DFT results

With r2SCAN meta-GGA, we obtain for substitutional W on the Si site at the Si-core vacancy-type Frank partial in silicon carbide [P63mc] (4H polytype, Burgers vector 1/4[0001], line along ⟨11-20⟩, fault plane (0001), lowest core structure found, one defect per 12.3 Å of line) a shortest interatomic distance to W at the core in charge state 0 of 1.92 Å, a q_Löwdin(W) at the dislocation core, defect charge q = 0 of 0.85 e, a separation between the most favourable binding site and the centre of the dislocation core in charge state 0 of 1.3 Å and an excess Voronoi cell volume in the defect-free core at its preferred segregation site (charge state 0) of 12.9 %. With r2SCAN meta-GGA, we obtain for an extra W atom in organosilicate glass (SiCOH) with CH2 as a quarter of its bridges (charge +1, mean over cells' lowest sites) (remark: this method missed its lab check; the glass is a bond-switching model) a NN distance around W of 1.69 Å. With r2SCAN meta-GGA, we obtain for an added W atom in a-HfAl2O5 (charge +1, mean over cells' lowest sites) (remark: this method missed its lab check; a learned potential made the glass) a NN distance around W of 1.99 Å.